Computed values

At the hybrid DFT (HSE06) level, Hf₄Ba₅O₁₃ (I4/mmm, no. 139) (+2% uniaxial strain along [001]) shows a calculated lowest direct bandgap of 5.335 eV.
According to PET-MAD-S 1.6+D3(BJ) (machine-learned potential), Y₂MgTe₄ (R3̄m, no. 166) (remark: without LO-TO splitting) has a highest Γ-point phonon frequency of 239 cm⁻¹.
According to DFT (PBEsol), VNbCu₂O₆ (R3, no. 146) (-4.5% uniaxial strain along [0001]) (remark: doubtful) has a directional harmonic mean hole mass ⟨1/m_h*⟩⁻¹ of 2.447 mₑ.
According to vdW-DF2, Hg₂TlKSb₂ (P3̄m1, no. 164) has a G_H of 9.02 GPa, a Young's modulus (Voigt–Reuss–Hill average) of 23.19 GPa, an elastic constant C11 of 44.37 GPa, an elastic constant C12 of 22.55 GPa, an elastic constant C13 of 9.26 GPa and an elastic constant C33 of 17.08 GPa.
In experiments on CrSi2 (P6222), a = 4.431, c = 6.364 Å (single crystal, XRD) and the density is 5 g/cm³ (C40, pycnometry). At the DFT (r2SCAN) level, C40 CrSi₂ shows a cell parameter a of 4.366 Å, a cell parameter along the c axis of 6.316 Å, a theoretical density of 5.167 g/cc, an average nearest-neighbor distance of 2.453 Å, a d_min(Cr–first shell) of 2.455 Å and a longest Cr bond length in the first coordination shell of 2.525 Å.
According to mBJ, BaAl2HfO6 (P4/mmm) has a calculated lowest direct bandgap of 3.881 eV.
According to hybrid DFT (HSE06), CaLa2GeO6 (R-3) has a ΔH_f of -2.99 eV atom⁻¹.
According to DFT (PBEsol), Ga3Al5As8 (P1) has a V/N of 22.8 Å^3/atom.
At the DFT (PBEsol) level, K2TaNbO6 (Cm) (+1% uniaxial strain along [001]) shows an elastic strain energy of 0.385 meV/atom and a σ (uniaxial, tension positive) of 1.017 GPa.
At the DFT (r2SCAN) level, GdPdSn2 (P4/nmm) shows a total magnetic moment per atom of 1.80 μ_B/atom.
At the HSEsol level, AlZnAgPd (F4̄3m, no. 216) shows an average DOS within approximately ±0.4 eV of the Fermi level of 0.239 states/eV per atom.
According to DFT (r2SCAN), Zn₇Pt (Fm3̄m, no. 225) (+1.5% biaxial strain in the (110) plane) (remark: doubtful: the k-mesh, or the interpolation on it, may be too coarse) has a V/N of 14.3 Å^3/atom.
At the hybrid DFT (HSE06) level, CuIn3Sb2Te2 (P-4m2) shows a calculated lowest direct bandgap of 0.483 eV.
At the HISS level, Mn3As (Pm-3n) shows a total magnetic moment per atom of 2.60 μ_B/atom.
At the TM level, NiPtRu₂N (P4/mmm, no. 123) (at 10 GPa) shows an average DOS within approximately ±0.2 eV of the Fermi level of 1.189 states/eV per atom.
At the MS1 level, Cu₄Au₂Pt (Cmmm, no. 65) shows a ΔH_f of -0.05 eV atom⁻¹.
According to PET-MAD-S 1.6 (machine-learned potential), Zr₆CO₂ (P3̄1m, no. 162) has a K_0 of 140 GPa.
According to rev-vdW-DF2, C₃H₉ClPb (P2₁/m, no. 11) (at 4 GPa) has a calculated lowest direct bandgap of 4.057 eV.
According to N12, ordered GaSb₀.₂₅As₀.₇₅ (Cm, no. 8) (+1.5% uniaxial strain along [001]) has an elastic strain energy of 1.575 meV/atom and a σ (uniaxial, tension positive) of 1.551 GPa.
According to WC, Al₃Ti₂Hf₂ (P6/mmm, no. 191) has an average DOS within approximately ±0.2 eV of the Fermi level of 0.513 states/eV per atom.
According to PBEsol+D3(BJ), ordered PbMg₃Se₂Te₁.₅S₀.₅ (Fmm2, no. 42) (-2% biaxial strain in the (001) plane) has a calculated lowest direct bandgap of 1.483 eV.
At the TM level, ordered WVS₀.₅Te₃.₅ (P3m1, no. 156) (+2% biaxial strain in the (0001) plane, other dimensions held) (remark: doubtful) shows a total magnetic moment per atom of 0.00 μ_B/atom.
At the HSE06+D3 level, C₇H₅P (Pc, no. 7) (at 1 GPa) shows a longest C bond length in the first coordination shell of 1.424 Å and a volumetric change of -9.473 %.
According to hybrid DFT (HSE06), CuCo₂Ca₂ (Immm, no. 71) (spins up-up-down) (remark: doubtful: the run may have ended in a false, metastable or unconverged electronic or spin state) has an average DOS within approximately ±0.4 eV of the Fermi level of 0.410 states/eV per atom, a spin polarisation of the electronic states near the Fermi level of -9.16 %, a maximum atom-resolved spin moment of 2.000 μB and an E − E(parallel-spin start) of -147.0 meV per Co atom.